{"compound": "the reaction MoH2(cyclo[CCHCHCHCH])(Cp)* → MoH2(Cp)* + cyclo[CCHCHCHCH]* on Si-terminated hexagonal MoSi2(10-11)", "method": "rev-vdW-DF2", "Mo–C distance in the transition state, breaking bond [angstrom]": 2.92, "imaginary frequency of the transition state (magnitude, rigid slab) [cm⁻¹]": 173, "net Bader charge of the adsorbate at the transition state [e]": -1.16, "ZPE correction to the forward barrier [eV]": -0.02}
{"compound": "Mo(CO)6* → Mo(CO)5* + CO* on Mo(321) precovered with 10.8 H atoms/nm²", "system": "in-plane cell area 1.67 nm²", "method": "rev-vdW-DF2", "remark": "the saddle has no imaginary mode on a rigid slab", "Mo–C distance in the transition state, breaking bond [angstrom]": 2.56, "net Bader charge of the adsorbate at the transition state [e]": -3.42, "ZPE correction to the forward barrier [eV]": -0.01}